amorphous InGaZnO4 generated with a cooling rate of 270 K/ps, In atom (neighbours O at 1.98, 2.06, 2.10 and 2.12 Å; nearest metal Ga at 2.95 Å; 2.35 Å from the defect) at an O vacancy (charge +2; the missing O was bonded to 1 In, 1 Ga and 1 Zn; nearest metals Zn at 2.0 Å, In at 2.3 Å, Ga at 2.5 Å, Zn at 3.1 Å and In at 3.3 Å) by HSE06 ΔSCF on r²SCAN geometries (remark: not checked against measurements; a learned potential made the glass; without the cell's charged background, about 0.2 eV higher per unit of positive charge) => In 3d core-level binding energy shift relative to the In average in the defect-free film 0.76 eV